Simulation summary

hexagonal TiAl (titanium aluminide) (space group P-6m2, No. 187)
functional: PBE
lowest zone-center optical phonon frequency (negative if imaginary): 178.9 cm-1

rhombohedral Al4AsSb3 (space group R3m, No. 160)
functional: PET-OMat-S+D3(BJ) (machine-learned potential)
lowest zone-center optical phonon frequency (negative if imaginary): 39.58 cm-1

HfNiSi (space group F-43m)
functional: MACE-MPA-0 (machine-learned potential)
lowest zone-center optical phonon frequency (negative if imaginary): 205.7 cm-1

tetragonal CsMgBi (space group P4/nmm, No. 129)
functional: LDA
lowest zone-center optical phonon frequency (negative if imaginary): 46.00 cm-1

cubic Ni2AgSn (space group Fm-3m, No. 225)
functional: PBEsol
lowest zone-center optical phonon frequency (negative if imaginary): 150.6 cm-1

trigonal HgZn3S2Se2 (space group P3m1, No. 156)
functional: SevenNet-0 (machine-learned potential)
lowest zone-center optical phonon frequency (negative if imaginary): 30.43 cm-1

orthorhombic GeC2O6 (space group C222, No. 21)
functional: SevenNet-0 (machine-learned potential)
lowest zone-center optical phonon frequency (negative if imaginary): -223.7 cm-1

orthorhombic Fe2Pt3Ni3 (space group Pmmm, No. 47)
functional: EAM (force field)
lowest zone-center optical phonon frequency (negative if imaginary): 90.64 cm-1

tetragonal SnSiC2 (space group P-4m2, No. 115), (110) biaxial strain, ε = -1.5%
functional: PBEsol
lowest zone-center optical phonon frequency (negative if imaginary): 231.9 cm-1

cubic HfNiGe (space group F-43m, No. 216)
functional: LAK
lowest zone-center optical phonon frequency (negative if imaginary): 190.3 cm-1

TiSSe, two-dimensional structure, both in-plane lattice constants changed by +3%
functional: PBEsol
lowest zone-center optical phonon frequency (negative if imaginary): 125.1 cm-1

CuAlTe2 (space group P3m1), -1% biaxial strain in the (0001) plane
functional: PBE
lowest zone-center optical phonon frequency (negative if imaginary): 36.72 cm-1

tetragonal PbSnSSe (space group P4/mmm, No. 123), uniaxial [110] strain of +1%
functional: PBE
lowest zone-center optical phonon frequency (negative if imaginary): -105.6 cm-1

WSSe, two-dimensional structure, both in-plane lattice constants changed by -1.2%
functional: r2SCAN
lowest zone-center optical phonon frequency (negative if imaginary): 204.8 cm-1

tetragonal HfZrGeTiO8 (space group I-4, No. 82)
functional: SevenNet-0+D3(BJ) (machine-learned potential)
lowest zone-center optical phonon frequency (negative if imaginary): 122.6 cm-1

t-zirconium dioxide, at 1.5 GPa
functional: r2SCAN
lowest zone-center optical phonon frequency (negative if imaginary): 112.2 cm-1
average high-frequency dielectric constant: 5.085
long-wavelength refractive index n_∞ averaged over polarisation directions: 2.255
Δn (n_e − n_o): -0.125
expt.: ZrO2 (phase not stated) at ambient pressure: size of the birefringence 0.07; ZrO2 (tetragonal, P42/nmc): refractive index 2.05 (film, visible region, approximate); ZrO2 (tetragonal, P42/nmc) at ambient pressure: electronic permittivity 4.9 (average over directions)

PtSe2, sheet
functional: PW91
lowest zone-center optical phonon frequency (negative if imaginary): 171.2 cm-1

hexagonal NbP (niobium phosphide) (space group P-6m2, No. 187)
functional: PBE
lowest zone-center optical phonon frequency (negative if imaginary): 324.6 cm-1

trigonal ScInSiS (space group P3m1, No. 156)
functional: vdW-DF-cx
lowest zone-center optical phonon frequency (negative if imaginary): 82.83 cm-1

cubic Rb2PbClF6 (space group Fm-3m, No. 225)
functional: PBEsol
lowest zone-center optical phonon frequency (negative if imaginary): -74.57 cm-1

Al2PAs (space group P-4m2)
functional: PBEsol
lowest zone-center optical phonon frequency (negative if imaginary): 114.0 cm-1
average high-frequency dielectric constant: 8.912
long-wavelength refractive index n_∞ averaged over polarisation directions: 2.985

cubic MoLi7 (space group Fm-3m, No. 225)
functional: PET-OMat-S (machine-learned potential)
lowest zone-center optical phonon frequency (negative if imaginary): 78.45 cm-1

orthorhombic Ag5PS4Cl2 (space group Amm2, No. 38)
functional: PBEsol
lowest zone-center optical phonon frequency (negative if imaginary): 22.04 cm-1
average high-frequency dielectric constant: 7.000
long-wavelength refractive index n_∞ averaged over polarisation directions: 2.646

Lu2TaNbO8 (space group C2)
functional: SevenNet-l3i5 (machine-learned potential)
lowest zone-center optical phonon frequency (negative if imaginary): 97.67 cm-1

hexagonal NaNbS2 (space group P63/mmc, No. 194), (10-10) biaxial strain, ε = -2.4%
functional: PBE
lowest zone-center optical phonon frequency (negative if imaginary): 58.05 cm-1

LiPbAlP2 (space group Pmmm)
functional: PBEsol
lowest zone-center optical phonon frequency (negative if imaginary): -25.43 cm-1

Ba2HfZrO6 (space group P4/mmm), -2.4% biaxial strain in the (110) plane
functional: PBEsol
lowest zone-center optical phonon frequency (negative if imaginary): 75.35 cm-1
average high-frequency dielectric constant: 4.845
long-wavelength refractive index n_∞ averaged over polarisation directions: 2.201

trigonal Hg3S2Se (space group P3m1, No. 156), at 6 GPa
functional: Stillinger-Weber (force field)
lowest zone-center optical phonon frequency (negative if imaginary): 41.76 cm-1

In3Sn (space group Cmmm)
functional: PET-OMAD-S (machine-learned potential)
remark: doubtful: it relaxed to a cell whose proportions differ from the given one's by over 8%
lowest zone-center optical phonon frequency (negative if imaginary): 35.21 cm-1

IrCo2Ni (space group P4/mmm), at 8 GPa
functional: MACE-MPA-0 (machine-learned potential)
lowest zone-center optical phonon frequency (negative if imaginary): 119.1 cm-1

InAlO3 (space group P63/mmc)
functional: r2SCAN
lowest zone-center optical phonon frequency (negative if imaginary): 96.46 cm-1

tetragonal Hg5STe4 (space group I4/mmm, No. 139)
functional: PET-OMat-S (machine-learned potential)
lowest zone-center optical phonon frequency (negative if imaginary): -55.16 cm-1